With r²SCAN+rVV10//rev-vdW-DF2, we obtain for Al(CH<sub>3</sub>)ClF adsorbed on the Al/Ru termination of RuAl(110) (remark: the same calculation in rev-vdW-DF2 missed its lab check; the slab's lower magnetic state isn't used) a binding energy to the surface (negative if bound) of -2.20 eV and a formation energy relative to Al(s), CH<sub>4</sub>(g), HCl(g), HF(g) and H<sub>2</sub>(g) of -3.99 eV. Calculations on WCl<sub>5</sub> on defective single-layer MoS<sub>2</sub> (unsupported), with 1 in 16 S sites of the top S layer vacant (coverage 0.72 per nm², intact) with r²SCAN+rVV10 (remark: not checked against measurements; at best metastable, as a reacted form is lower in r2SCAN+rVV10) yield a ΔE<sub>ads</sub> (negative means binding) of -0.58 eV.